First-principles data

crystal; space group; system; method; result; experimental value
Ac2NiCoO6; R-3; transition: Curie; r2SCAN linear response; "Curie-Weiss temperature by linear response 492 K; magnon bandwidth by linear response 495 meV"; -
Sr3Mn2O7; I4/mmm; -; r2SCAN linear response; Curie-Weiss temperature by linear response -379 K; -
Mn9O10; P2; transition: Curie; r2SCAN linear response; Curie-Weiss temperature by linear response -947 K; -
MnCuP; P4_2/mmc; transition: Néel; PBE+U linear response; Curie-Weiss temperature by linear response -1868 K; -
LiMnAs; P4/nmm; transition: Néel; r2SCAN linear response; Curie-Weiss temperature by linear response -2201 K; -
D03 Fe3Ni; -; transition: Curie; PBE linear response; "Curie-Weiss temperature by linear response 1287 K; magnon bandwidth by linear response 651 meV"; -
CdFe2Se4; I-4; transition: Curie; r2SCAN linear response; "Curie-Weiss temperature by linear response -1214 K; magnon bandwidth by linear response 171 meV"; -
double perovskite Ca2CrOsO6; -; transition: Curie; r2SCAN linear response; "Curie-Weiss temperature by linear response -582 K; magnon bandwidth by linear response 116 meV"; -
SrLaCuCoO5; Pmm2; transition: Néel; PBE+U linear response; "Curie-Weiss temperature by linear response -705 K; magnon bandwidth by linear response 594 meV; magnon speed by linear response 73.8 km/s"; -
YFe2Co3; P6/mmm; transition: Curie; r2SCAN linear response; "Curie-Weiss temperature by linear response 2484 K; magnon bandwidth by linear response 1034 meV; spin-wave stiffness by linear response 847 meV Å²"; -
Rb2Mn3S4; P1; transition: Curie; r2SCAN linear response; Curie-Weiss temperature by linear response -1765 K; -
Mn2Co2RhSb; P-3m1; transition: Curie; r2SCAN linear response; "Curie-Weiss temperature by linear response 1044 K; magnon bandwidth by linear response 611 meV; spin-wave stiffness by linear response 496 meV Å²"; -
CrTcF8; C2/c; transition: Néel; r2SCAN linear response; Curie-Weiss temperature by linear response 16 K; -
La2NiO4; I4/mmm; transition: Néel; r2SCAN linear response; "Curie-Weiss temperature by linear response -541 K; magnon bandwidth by linear response 177 meV; magnon speed by linear response 74.0 km/s"; La2NiO4 (phase not stated): Curie-Weiss temperature -500 K (approximate, from high-temperature Curie-Weiss region above 200 K)
beta-sodium ferrite; -; transition: Néel; r2SCAN linear response; "Curie-Weiss temperature by linear response -1364 K; magnon bandwidth by linear response 163 meV; magnon speed by linear response 49.0 km/s"; -
K2Ra2V3F12; P3m1; transition: Curie; r2SCAN linear response; "Curie-Weiss temperature by linear response -584 K; magnon bandwidth by linear response 63 meV"; -
wurtzite manganese monoxide; -; transition: Néel; r2SCAN+U linear response; Curie-Weiss temperature by linear response -840 K; MnO (fcc, Fm-3m): Curie-Weiss temperature -610 K
barium monoferrite; Ama2; transition: Néel; r2SCAN linear response; "Curie-Weiss temperature by linear response -1489 K; magnon bandwidth by linear response 183 meV; magnon speed by linear response 55.9 km/s"; -
ferric selenide; C2/m; -; r2SCAN linear response; Curie-Weiss temperature by linear response -1353 K; -
AgFeSe2; Pna2_1; transition: Néel; r2SCAN linear response; "Curie-Weiss temperature by linear response -1217 K; magnon bandwidth by linear response 167 meV; magnon speed by linear response 66.2 km/s"; -
Ni2InRuO6; R3; transition: Curie; r2SCAN linear response; Curie-Weiss temperature by linear response -471 K; -
Cs3Co2Fe3O10; P2_12_12; -; r2SCAN linear response; Curie-Weiss temperature by linear response -1871 K; -
Fe7Ni; Im-3m; transition: Curie; r2SCAN linear response; "Curie-Weiss temperature by linear response 2251 K; magnon bandwidth by linear response 742 meV"; -
KFeSe2; C2/c; transition: Néel; r2SCAN linear response; "Curie-Weiss temperature by linear response -2045 K; magnon bandwidth by linear response 216 meV; magnon speed by linear response 92.7 km/s"; -